Calculated properties

When single Ga atom on freestanding 1T-HfS2 monolayer with one S vacancy in the top S layer (TS for passing through the sheet) is calculated with r2SCAN+rVV10 (remark: the spin state depends on the k-mesh), the μ_Ga (Hirshfeld) is 0.01 μB and the spin moment of the whole cell (N↑ − N↓) is 1 μB.